Simulation summary

Crystal & Symmetry & Case & Functional & Calculated lowest direct bandgap [eV] \\
\hline
Al1 Li1 S2 & #156 & - & r²SCAN & 2.162 \\
Ga3 O6 Sc1 & #164 & with the lattice vectors of ScIn3O6 & HSEsol & 1.948 \\
ordered Si0.5Sn0.5 & #44 & (001) in-plane biaxial strain of -1.2% & HSE & 0.260 \\
B5 In1 N6 & #8 & - & mBJ & 1.505 \\
Au1 Cu1 O1 & #67 & - & r²SCAN & 0.287 \\
As1 Ga2 In1 P2 & #44 & -1.2% [100] uniaxial strain & HSE06@PBE & 1.466 \\
K2 Nb1 O6 Sb1 & #225 & - & GW (G0W0 from PBEsol) & 3.604 \\
Mg1 Pb1 Se1 Te1 & #160 & - & GW (G0W0 from PBE) & 1.489 \\